compound  space group  case  theory  remark  result
LaMgAl4  P6/mmm  -  r2SCAN meta-GGA  -  reflectance at a wavelength of 450 nm 63 %; reflectance at a wavelength of 550 nm 64 %; reflectance at a wavelength of 633 nm 66 %; reflectance at a wavelength of 650 nm 67 %
Sc5TiCo6  Cmmm  -  r2SCAN meta-GGA  -  volume 15.1 Å³/atom
AlNaFr$_2$P$_2$  Ibam  -  HSE06 hybrid DFT  -  calculated lowest direct bandgap 2.14 eV; calculated band-gap energy (incl. SOC) 1.91 eV; calculated direct band gap with SOC 2.08 eV
SnRb$_4$SiSe$_6$  P1  119Sn Mössbauer parameters  r2SCAN+rVV10  -  Sn isomer shift relative to CaSnO$_3$ or SnO$_2$ 1.49 mm/s; Sn Mössbauer ΔE$_Q$ 1.12 mm/s; main component V$_{zz}$ of the EFG tensor at Sn -12.1 ×10²¹ V/m²; asymmetry parameter of the electric field gradient at Sn 0.84
WNbRbO$_6$  Imma  -  r2SCAN meta-GGA  -  b-axis hole mass m$_h$,b 1.4 m_0; effective mass of holes in the c direction 2.6 m_0; m$_h$* along a 4.6 m_0
CsPuS2  R-3m  -  r2SCAN+rVV10  -  magnetic moment 1.25 Bohr magnetons per atom
K$_6$I$_5$Br  C2/m  -  r2SCAN+rVV10  -  energy separation between the two highest valence bands 0.00 eV
Ta$_3$SeBr$_6$Cl  P3m1  -  HSE06 hybrid DFT  -  calculated lowest direct bandgap 1.53 eV; calculated band-gap energy (incl. SOC) 1.54 eV; calculated direct band gap with SOC 1.54 eV
In$_3$Sc$_4$Ge  Pmm2  -  r2SCAN meta-GGA  -  ħω_p (intraband, unscreened) 3.14 eV; lowest bare plasma energy over all polarisations 2.47 eV; lowest plasmon energy ħω_pl 13.17 eV; solar-weighted absorptance of an optically thick sample 50 %; visible light transmittance of a 10 nm film 31 %; width of the photon-energy range with hyperbolic dispersion 0.00 eV
HfNi2Ga5  I4/mmm  -  r2SCAN meta-GGA  metallic, and in good metals electrons carry most of the heat  Pugh's ductility index (B/G) 1.83; longitudinal sound velocity 4.91 km s⁻¹; v$_t$ 2.76 km s⁻¹; Debye velocity 3.07 km s⁻¹; Debye temperature 376 K; minimum lattice thermal conductivity κ$_{min}$ 0.98 W/(m·K)
IrRuSc$_4$  P4/mmm  -  r2SCAN meta-GGA  -  imaginary part of the interband dielectric function at 3 eV 12; imaginary part of the interband dielectric function at 5 eV 12
Mg2Ni2AgZn5  P4/mbm  -  r2SCAN meta-GGA  -  Ni quadrupolar coupling constant C$_Q$ (absolute value) 4.24 MHz; highest nuclear quadrupole resonance frequency of nickel 2.23 MHz; main component V$_{zz}$ of the EFG tensor at Ag -1.30 ×10²¹ V/m²; asymmetry parameter of the electric field gradient at Ag 0.00